Computed values

| Formula | Space group | Method | Remark | Mixing energy relative to AlSCl and AlSeCl in the C2/m structure [meV per atom] |
|---|---|---|---|---|
| Al2SeSCl2 | P-1 | vdW-DF-cx | doubtful: it includes the strain energy of another functional's geometry | 0.801 |